{"compound": "the aqueous half-reaction [TiF2(H2O)4]²⁺ + e⁻ ⇌ [TiF2(H2O)4]⁺", "method": "LC-ωPBE-D3(BJ)/SMD//B3LYP-D4 with no outer waters and a literature proton hydration energy", "remark": "the same calculation in ωB97M-V/SMD missed its lab check; the method's mean absolute error on like measurements is 0.44 V", "standard reduction potential E° versus the standard hydrogen electrode [V]": 1.17}
{"compound": "aqueous half-reaction [As(C6H4O2)(OH)4]⁻ + 2 e⁻ ⇌ [AsO2(C6H4O2)]³⁻ + 2 H2O", "system": "ligand, in any protonation state: catecholate", "method": "ωB97M-V/SMD//B3LYP-D4 with 12 explicit outer waters", "remark": "the method's mean absolute error on like measurements is 0.19 V", "standard reduction potential E° versus the standard hydrogen electrode [V]": -0.44}
{"compound": "the aqueous half-reaction [Cu(C9H6NO)(H2O)4]⁺ + e⁻ ⇌ [Cu(C9H6NO)(H2O)] + 3 H2O", "system": "ligand, in any protonation state: 8-hydroxyquinolinate", "method": "LC-ωPBE-D3(BJ)/SMD//B3LYP-D4 with no outer waters and a literature proton hydration energy", "remark": "the same calculation in ωB97M-V/SMD missed its lab check; the method's mean absolute error on like measurements is 0.44 V", "standard reduction potential E° versus the standard hydrogen electrode [V]": 0.29}
{"compound": "aqueous half-reaction [SbF4(OH)2]⁻ + 2 H⁺ + 2 e⁻ ⇌ [SbF4(H2O)]⁻ + H2O", "method": "r²SCAN-D4/SMD//B3LYP-D4 with 12 explicit outer waters", "remark": "the method's mean absolute error on like measurements is 0.30 V", "standard reduction potential E° versus the standard hydrogen electrode [V]": 0.53}
{"compound": "aqueous half-reaction [Ir(NH3)3(H2O)3]⁴⁺ + e⁻ ⇌ [Ir(NH3)3(H2O)3]³⁺", "method": "ωB97M-V/SMD//B3LYP-D4 with 12 explicit outer waters", "remark": "the method's mean absolute error on like measurements is 0.19 V; a species often fell apart among outer waters", "standard reduction potential E° versus the standard hydrogen electrode [V]": 2.41}
{"compound": "the aqueous half-reaction [TiF5(H2O)]⁻ + e⁻ ⇌ [TiF5(H2O)]²⁻", "method": "r²SCAN-D4/SMD//B3LYP-D4 with 12 explicit outer waters", "remark": "the method's mean absolute error on like measurements is 0.30 V", "standard reduction potential E° versus the standard hydrogen electrode [V]": -1.10}
{"compound": "aqueous half-reaction [Ni(H2O2)(O2)(H2O)4]⁺ + e⁻ ⇌ [Ni(HO2)2(H2O)4]", "system": "ligand, in any protonation state: peroxide", "method": "r²SCAN-D4/SMD//B3LYP-D4 with 12 explicit outer waters", "remark": "the method's mean absolute error on like measurements is 0.30 V; a ligand is largely a radical, so the oxidation state is only formal", "standard reduction potential E° versus the standard hydrogen electrode [V]": 0.60}
{"compound": "couple [WOCl2(OH)2(H2O)]⁻(aq)/[WCl2(OH)4]²⁻(aq)", "method": "PBE0-D3(BJ)/SMD//B3LYP-D4 with 12 explicit outer waters", "remark": "the method's mean absolute error on like measurements is 0.19 V", "standard reduction potential E° versus the standard hydrogen electrode [V]": -0.84}
{"compound": "aqueous half-reaction [Ru(NH3)2(H2O)4]⁴⁺ + e⁻ ⇌ [Ru(NH3)2(H2O)4]³⁺", "method": "ωB97M-V/SMD//B3LYP-D4 with 12 explicit outer waters", "remark": "the method's mean absolute error on like measurements is 0.19 V", "standard reduction potential E° versus the standard hydrogen electrode [V]": 2.12}
{"compound": "one-electron reduction of aqueous [CuF(H2O)5]²⁺ to [CuF(H2O)5]⁺", "method": "r²SCAN-D4/SMD//B3LYP-D4 with 12 explicit outer waters", "remark": "the method's mean absolute error on like measurements is 0.30 V; a species often fell apart among outer waters", "standard reduction potential E° versus the standard hydrogen electrode [V]": 1.82}
{"compound": "the aqueous half-reaction [AsO2(HPO4)(OH)]²⁻ + 2 H⁺ + 2 e⁻ ⇌ [As(PO4)(OH)2]²⁻ + H2O", "system": "ligand, in any protonation state: phosphate", "method": "ωB97M-V/SMD//B3LYP-D4 with 12 explicit outer waters plus a DLPNO-CCSD(T) correction found without them", "remark": "the method's mean absolute error on like measurements is 0.08 V", "standard reduction potential E° versus the standard hydrogen electrode [V]": 0.44}
{"compound": "one-electron reduction of aqueous [MoOF(OH)3(H2O)]⁻, with uptake of one H⁺, to [MoF(OH)4(H2O)]⁻", "method": "ωB97M-V/SMD//B3LYP-D4 with no outer waters", "remark": "this method missed its lab check; the method's mean absolute error on like measurements is 0.49 V", "standard reduction potential E° versus the standard hydrogen electrode [V]": -0.48}
{"compound": "half-cell reaction [Mn(NH3)5(H2O)]³⁺(aq) + e⁻ ⇌ [Mn(NH3)5(H2O)]²⁺(aq)", "method": "ωB97M-V/SMD//B3LYP-D4 with 12 explicit outer waters", "remark": "the method's mean absolute error on like measurements is 0.19 V", "standard reduction potential E° versus the standard hydrogen electrode [V]": 0.88}
{"compound": "aqueous reduction reaction [WO2F3(OH)]²⁻ + e⁻ ⟶ [WO2F3(OH)]³⁻", "method": "LC-ωPBE-D3(BJ)/SMD//B3LYP-D4 with no outer waters and a literature proton hydration energy", "remark": "the same calculation in ωB97M-V/SMD missed its lab check; the method's mean absolute error on like measurements is 0.44 V", "standard reduction potential E° versus the standard hydrogen electrode [V]": -2.09}
{"compound": "half-cell reaction [VOF3(H2O)]⁻(aq) + H2O + H⁺(aq) + e⁻ ⇌ [VF3(OH)(H2O)2]⁻(aq) in water", "method": "LC-ωPBE-D3(BJ)/SMD//B3LYP-D4 with no outer waters", "remark": "the same calculation in ωB97M-V/SMD missed its lab check; the method's mean absolute error on like measurements is 0.44 V", "standard reduction potential E° versus the standard hydrogen electrode [V]": 0.15}
{"compound": "the aqueous half-reaction [WOF4(OH)]⁻ + H⁺ + e⁻ ⇌ [WOF4(H2O)]⁻", "method": "ωB97M-V/C-PCM//B3LYP-D4 with no outer waters", "remark": "the same calculation in ωB97M-V/SMD missed its lab check", "standard reduction potential E° versus the standard hydrogen electrode [V]": -0.26}